Calculated properties

Crystal & Symmetry & System & Functional & Remark & Result & experiment \\
\hline
LuScInF7 & Amm2 & - & DD-r2SCANH & - & computed band gap E$_{g}$ 6.7 eV & - \\
Mg$_{4}$ZnO$_{5}$ & I4/mmm, tetragonal & +2.4% (001) biaxial strain & DFT-r2SCAN & - & strain-induced change in total energy 9.851 meV atom⁻¹; mean biaxial stress (tension positive) 6.867 GPa & - \\
HfV$_{2}$WO$_{10}$ & P4, tetragonal & - & PET-OMat-S (machine-learned potential) & without LO-TO splitting & ω$_{max}$(Γ) 953 cm^-1 & - \\
SrCa$_{3}$N$_{2}$F$_{2}$ & R-3m, rhombohedral & - & DFT-r2SCAN & - & density 3.481 g/cc; average nearest-neighbor distance 2.462 Å; unit-cell edge length a 7.200 Å; lattice constant c 17.46 Å; Sr–neighbour distance averaged over the 6 closest atoms 2.537 Å; Ca–neighbour distance averaged over the 6 closest atoms 2.545 Å & - \\
aluminum selenide & Cc, monoclinic & +1% (001) biaxial strain & DFT-r2SCAN & - & unit-cell edge length a 11.94 Å; b-axis length 6.844 Å; lattice constant c 7.389 Å; density 3.749 g/cc; average nearest-neighbor distance 2.363 Å; shortest Al–neighbor distance in the first coordination shell 2.317 Å & unstrained Al2Se3 (monoclinic, Cc): density 3.91 g/cm³ \\
GaAlAsN & P3m1, trigonal & - & DFT-PBEsol & - & cell volume per atom 16 Å3/atom & - \\
Rb$_{2}$AuH$_{5}$ & I4mm, tetragonal & (001) plane strained biaxially by +3.6%, remaining dimensions unchanged & DFT-HSE06 & - & average nearest-neighbor distance 2.043 Å; shortest Rb–neighbor distance in the first coordination shell 3.116 Å; longest Rb–X distance (X = first-shell neighbor) 3.249 Å & - \\
Ba2AlTaO6 & Fm-3m & +1% uniaxial strain along [001] & CAM-B3LYP & - & computed band gap E$_{g}$ 8.3 eV & - \\